Compound	Space group	Case	Functional	Remark	Result
Ti3WSi8	C222	Ge_Si defect (next to 9 Si, 4 Ti and 1 W), 1 in 16	hybrid DFT (HSE06)	doubtful: it includes the strain energy of another functional's geometry	substitution energy E_sub 0.5 eV
Nb2Ni7	C2/m	vanadium at the Nb position, 12.5% V	DFT (r2SCAN)	-	lattice constant a 4.522 angstrom; lattice parameter b 7.988 angstrom; unit-cell parameter c 6.153 angstrom; average nearest-neighbor distance at the 16-coordinate dopant site 2.752 angstrom; ΔV/V (per-atom volumes) -0.793 %
Bi2VSbO8	I-4	-	PBEsol+U	-	me* 1.10 m₀
RuCuAl3	I4mm	neutral Al_Ru defect, 25-atom cell, from the pure elements	LAK	doubtful: it includes the strain energy of another functional's geometry	formation enthalpy 2.9 eV
NiSeS(001) surface	P2_13	8.5 Å film	HISS	doubtful	theoretical band gap 0.9 eV
SrTa2V2O11	Cm	-	HISS	-	theoretical widest gap in the density of states around EF 5.060 eV; theoretical energy of the lowest unoccupied state relative to the highest occupied state 5.060 eV
CdZn2Se3	Cc	(010) surface, 12.3 Å film	HISS	-	theoretical lowest direct band-gap energy E_dir 2.810 eV
Ga2NAs	Pm	neutral As vacancy (site 3 of 3), 24-atom cell	HISS	-	electronic density of states near the Fermi level (within about 0.4 eV) 0.109 states/eV per atom
α-Na2UO4(100) surface	-	8.5 Å film	HISS+SOC	-	electron affinity 3.1 eV
Ga3Al2P4Sb	C2	-	hybrid DFT (HSE06)	-	theoretical band gap 1.5 eV
YPt2B2C	I4/mmm	-	PET-OMat-S (machine-learned potential)	-	formation energy -0.7 eV/atom
Fe4CoSi	P4/mmm	-	hybrid DFT (HSE06)	-	electronic density of states near the Fermi level (within about 0.2 eV) 0.231 states/eV per atom; electron spin polarization in an energy window around EF -3.53 %; highest spin moment of any atom 3.182 μB